Calculated properties

| Crystal | Symmetry | System | Theory | Result |
|---|---|---|---|---|
| Ti2Pd3 | C2/m | indium at the titanium position, on 1 of 12 sublattice sites | r²SCAN | lattice constant a 4.645 Å; lattice constant b 14.42 Å; lattice constant c 4.648 Å; mean distance from the doped site to its 12 nearest neighbours 2.943 Å; change in volume per atom 1.026 % |
| Ca3Mg3In2Ga(10-10) | P-62m | 6.9 Å thick | r²SCAN | surface energy 0.89 J/m2 |